First-principles data

[HISS] SrCuAs, (11-20) film, about 8 Å thick (on the ordered crystal's own axes) (remark: doubtful: this k-mesh is coarse for a metal): E_vac − E_CBM = 2.62 eV
[r2SCAN+rVV10] (100) monoclinic BaSnNb2O8 surface (space group C2/m, monoclinic), 9.0 Å thick: E_vac − E_CBM = 4.30 eV
[HLE16] Lu2Ge2O7 (space group C2/m), (110) surface, 5.4 Å film: E_vac − E_CBM = 3.60 eV
[AM05] (010) monoclinic BaCuBiSe3 surface (space group P2_1/m, monoclinic), 10.4 Å thick: E_vac − E_CBM = 3.04 eV
[LDA] (010) rhombohedral SnGeSeTe surface (space group R3m, rhombohedral), 6.3 Å thick: E_vac − E_CBM = 4.44 eV
[HSE06] (110) cubic Ba2EuReO6 surface (space group Fm-3m, cubic), 11.9 Å thick (remark: not the ground state; doubtful): E_vac − E_CBM = 2.97 eV
[optB88-vdW] monoclinic Sn2PtS6 (space group C2/m, monoclinic), free-standing 2D crystal, 2-layer stack: E_vac − E_CBM = 4.92 eV
[HSE06] (010) monoclinic Pb3S2Se surface (space group P2_1/m, monoclinic), 12.0 Å thick: E_vac − E_CBM = 2.91 eV
[SOGGA] (010) monoclinic MgCd3Te4 surface (space group Cm, monoclinic), 11.5 Å thick: E_vac − E_CBM = 3.75 eV
[LDA] MgAl2Se4, In dopant on an Al site in a sheet, 1/8 substitution: E_vac − E_CBM = 4.26 eV
[r²SCAN] Na2InGaSe4 (space group I-4), (100) surface, 16.8 Å film: E_vac − E_CBM = 4.10 eV
[LDA] monoclinic Mo5Se9Te (space group Cm, monoclinic), free-standing 2D crystal, 1 layer thick (remark: doubtful): E_vac − E_CBM = 4.26 eV
[r²SCAN] (11-20) hexagonal Y2AuCuSi2 surface (space group P-6m2, hexagonal), 4.2 Å thick: E_vac − E_CBM = 3.72 eV
[PBEsol+U+SOC] (11-20) rhombohedral CaPuO4 surface (space group R-3m, rhombohedral), 3.8 Å thick: E_vac − E_CBM = 3.80 eV
[PBEsol] (10-10) hexagonal CsH surface (space group P6_3/mmc, hexagonal), 11.2 Å thick: E_vac − E_CBM = 0.51 eV
[PBEsol] MoSSe, Sb substituting for Se in a sheet, 1 in 12 (remark: doubtful): E_vac − E_CBM = 5.29 eV
[HSE06] (11-20) rhombohedral Cs2Rb2HgBi2 surface (space group R-3m, rhombohedral), 15.9 Å thick: E_vac − E_CBM = 2.26 eV
[r²SCAN] (11-20) rhombohedral Cd4ZnS4Te surface (space group R3m, rhombohedral), 6.2 Å thick: E_vac − E_CBM = 3.84 eV
[HSE06] W3MoS4Te4 (space group Cm), sheet, 1 layer: E_vac − E_CBM = 3.62 eV
[r2SCAN+rVV10] BiTe2Br4 (space group P-1), sheet, 2 layers: E_vac − E_CBM = 5.72 eV
[N12] (001) monoclinic CaZnP surface (space group C2/m, monoclinic), 12.5 Å thick: E_vac − E_CBM = 1.81 eV
[MS1] Na3H2I, (100) thin film, ~9 Å thick, indexed on the ordered crystal's axes, outermost Na replaced by Ag: E_vac − E_CBM = 3.19 eV
[mBEEF] Rb2CaZn2S4 (space group C2/m), (010) surface, 7.9 Å film: E_vac − E_CBM = 2.59 eV
[HSEsol] (110) monoclinic BaSrCrO4 surface (space group P2_1/m, monoclinic), 8.0 Å thick: E_vac − E_CBM = 1.17 eV